Calculated properties

Calculations on a free-standing HfO₂ slab (parent phase: polar orthorhombic Pca21, orientation: (001), cation layers: 6) (polar axis along c, 1×2 cell of 52 Å² with 1 Ca on Hf sites in the middle layers, 1 O vacancy, and 2 each of OH⁻ added on the positive face and H⁺ on the negative face) with r²SCAN+rVV10 (remark: not checked against measurements; sensitive to the arrangement of H; its sign can depend on which middle layer the dopants took) yield a change on doping in the vacuum-level step (polarization's positive face minus polarization's negative face) of -1.43 eV.
With r²SCAN+rVV10, we obtain for a free-standing (001) film of 6 cation layers cut from polar orthorhombic (Pca21) HfO2 (polar axis c, 1×2 cell, with 2 × (OH⁻ added on the positive face and H⁺ added on the negative face), doped with 1 N for O and 1 F for O per 52 Å² cell, dopants in the middle layers) (remark: not checked against measurements; sensitive to the arrangement of H; its sign can depend on which middle layer the dopants took) a change on doping in the vacuum-level step (polarization's positive face minus polarization's negative face) of -0.28 eV.
Calculations on a free-standing (100) film of 6 cation layers cut from polar orthorhombic (Pca21) Hf0.5Zr0.5O2 (polar axis c, Hf and Zr in alternate planes, 1×2 cell, bare, doped with 2 Gd for Hf and 1 O vacancy per 51 Å² cell, dopants in the middle layers) with LDA on r²SCAN+rVV10 geometries (remark: not checked against measurements; the doped film is only metastable; its sign can depend on which middle layer the dopants took) yield a change on doping in the vacuum-level step (face with the higher vacuum level before doping minus face with the lower vacuum level before doping) of -0.39 eV.
With LDA on r²SCAN+rVV10 geometries, we obtain for a free-standing ZrO₂ slab (parent phase: polar orthorhombic Pca21, orientation: (001), cation layers: 6) (polar axis along c, 1×2 cell of 53 Å² with 1 Sr on Zr sites in the middle layers, 1 O vacancy, and 2 each of OH⁻ added on the positive face and H⁺ on the negative face) (remark: not checked against measurements; sensitive to the arrangement of H; its sign can depend on which middle layer the dopants took) a change on doping in the vacuum-level step (polarization's positive face minus polarization's negative face) of -1.35 eV.
With PBEsol on r²SCAN+rVV10 geometries, we obtain for a free-standing HfO₂ slab (parent phase: polar orthorhombic Pca21, orientation: (001), cation layers: 6) (polar axis along c, 1×2 cell of 52 Å² with 2 La on Hf sites in the middle layers, 1 O vacancy, and 2 each of OH⁻ added on the positive face and H⁺ on the negative face) (remark: not checked against measurements; the doped film is only metastable; sensitive to the arrangement of H; its sign can depend on which middle layer the dopants took) a change on doping in the vacuum-level step (polarization's positive face minus polarization's negative face) of -1.44 eV.
With r²SCAN+rVV10, we obtain for a free-standing ZrO₂ slab (parent phase: polar orthorhombic Pca21, orientation: (001), cation layers: 6) (Ti-doped in the outermost cation plane of the positive polar face, 1 Zr replaced per 1×2 cell of 53 Å², 2 OH⁻ per cell added to that face and 2 H⁺ to the negative face, polar axis c) (remark: not checked against measurements; sensitive to the arrangement of H) a change on doping in the vacuum-level step (polarization's positive face minus polarization's negative face) of -0.09 eV.
With PBEsol on r²SCAN+rVV10 geometries, we obtain for a free-standing (001) film of 6 cation layers cut from polar orthorhombic (Pca21) ZrO2 (polar axis c, 1×2 cell, with 2 × (OH⁻ added on the positive face and H⁺ added on the negative face), doped with 2 Al for Zr and 1 O vacancy per 53 Å² cell, dopants in the outermost cation layer at the polarization's positive face) (remark: not checked against measurements; includes a lasting rearrangement of the host; sensitive to the arrangement of H) a change on doping in the vacuum-level step (polarization's positive face minus polarization's negative face) of 0.00 eV.
With r²SCAN+rVV10, we obtain for a free-standing HfO₂ slab (parent phase: polar orthorhombic Pca21, orientation: (001), cation layers: 6) (polar axis c, 1×2 cell, with 2 × (OH⁻ added on the positive face and H⁺ added on the negative face), doped with 1 Nb for Hf and 1 N for O per 52 Å² cell, dopants in the outermost cation layer at the polarization's negative face) (remark: not checked against measurements; sensitive to the arrangement of H) a change on doping in the vacuum-level step (polarization's positive face minus polarization's negative face) of -1.30 eV.